Simulation summary

tetragonal Lu2CdS4 [No. 122] by r2SCAN → ρ_calc 6.08 g/cc, signed distance to the hull of all other phases (positive above) 75 meV/atom, cohesive energy 4.92 eV per atom [measured: Lu2CdS4 (spinel, Fd-3m): density = 5.85 g/cm³]
Fe2GeS4 [P-42m] by r²SCAN+rVV10 → ρ_calc 3.70 g/cc, cohesive energy 4.24 eV per atom
orthorhombic LaCmAu2 [No. 57] by r2SCAN → ρ_calc 12.26 g/cc, signed distance to the hull of all other phases (positive above) 5 meV/atom, cohesive energy 4.49 eV per atom, D(E_F) 0.60 per eV per atom
trigonal ZrTi3Mn6Cu2 [No. 156] by r2SCAN → ρ_calc 6.25 g/cc, cohesive energy 4.03 eV per atom, D(E_F) 0.417 per eV per atom
monoclinic Mg2Fe2Se5 [No. 12] by r2SCAN → ρ_calc 4.77 g/cc, signed distance to the hull of all other phases (positive above) 82 meV/atom, cohesive energy 3.61 eV per atom
trigonal Pr5GdO8 [No. 156] by r2SCAN → ρ_calc 6.71 g/cc, signed distance to the hull of all other phases (positive above) 36 meV/atom
orthorhombic Ir3Cu5 [No. 65] by r2SCAN → ρ_calc 14.58 g/cc, signed distance to the hull of all other phases (positive above) 168 meV/atom, cohesive energy 4.94 eV per atom, D(E_F) 0.79 per eV per atom
tetragonal TcAg2Zn [No. 129] by r2SCAN → ρ_calc 10.04 g/cc, signed distance to the hull of all other phases (positive above) 20 meV/atom, cohesive energy 3.40 eV per atom, D(E_F) 0.33 per eV per atom
monoclinic SrBeScBO5 [No. 8] by r2SCAN → ρ_calc 4.19 g/cc, cohesive energy 6.41 eV per atom
hexagonal Ti4AlC3 [No. 194] by r2SCAN → ρ_calc 4.38 g/cc, signed distance to the hull of all other phases (positive above) -2 meV/atom, cohesive energy 6.56 eV per atom, D(E_F) 0.23 per eV per atom
cubic Co3O4 by r²SCAN+U+rVV10 → ρ_calc 6.10 g/cc [measured: density = 6.11 g/cm³ (cubic, 298 K)]
monoclinic ZrAs2O5 [No. 12] by r²SCAN+rVV10 → ρ_calc 5.39 g/cc, signed distance to the hull of all other phases (positive above) 103 meV/atom, cohesive energy 5.43 eV per atom
orthorhombic Cu2HfRuS5 [No. 31] by r²SCAN+rVV10 → ρ_calc 6.20 g/cc, signed distance to the hull of all other phases (positive above) 64 meV/atom, cohesive energy 4.98 eV per atom, D(E_F) 0.14 per eV per atom
orthorhombic AgNbSiS4 [No. 51] by r²SCAN+rVV10 → ρ_calc 4.36 g/cc, signed distance to the hull of all other phases (positive above) 128 meV/atom, cohesive energy 4.60 eV per atom, D(E_F) 0.19 per eV per atom
orthorhombic WMoO4 [No. 65] by r²SCAN+U → ρ_calc 8.08 g/cc, signed distance to the hull of all other phases (positive above) -52 meV/atom
trigonal CoC4 [No. 164] by r²SCAN+rVV10 → ρ_calc 3.93 g/cc, signed distance to the hull of all other phases (positive above) 20 meV/atom, cohesive energy 7.15 eV per atom
monoclinic CrZrSe3F [No. 12] by r²SCAN+rVV10 → ρ_calc 5.42 g/cc, signed distance to the hull of all other phases (positive above) 125 meV/atom, cohesive energy 4.78 eV per atom
orthorhombic CrB2C2 [No. 58] by r2SCAN → ρ_calc 3.94 g/cc, signed distance to the hull of all other phases (positive above) 131 meV/atom, cohesive energy 6.30 eV per atom, D(E_F) 0.27 per eV per atom
monoclinic ScZn2Ga [No. 8] by r2SCAN → ρ_calc 6.07 g/cc, signed distance to the hull of all other phases (positive above) 21 meV/atom, cohesive energy 2.91 eV per atom, D(E_F) 0.19 per eV per atom
tetragonal PbSc2O2 [No. 139] by r2SCAN → ρ_calc 6.26 g/cc, signed distance to the hull of all other phases (positive above) 33 meV/atom, cohesive energy 5.99 eV per atom, D(E_F) 0.18 per eV per atom
orthorhombic Zn3NiS5 [No. 36] by r²SCAN+rVV10 → ρ_calc 4.24 g/cc, signed distance to the hull of all other phases (positive above) 95 meV/atom, cohesive energy 3.52 eV per atom
tetragonal BaMgSn2Se6 [No. 140] by r2SCAN → ρ_calc 4.43 g/cc, signed distance to the hull of all other phases (positive above) 22 meV/atom, cohesive energy 3.57 eV per atom
Tb2O3 [C2/c] by r2SCAN → ρ_calc 7.96 g/cc [measured: Tb2O3 (cubic, Ia-3): density = 7.91 g/cm³ (298 K)]
triclinic NiCoSnO5 [No. 2] by r²SCAN+U+rVV10 → ρ_calc 5.23 g/cc, signed distance to the hull of all other phases (positive above) 292 meV/atom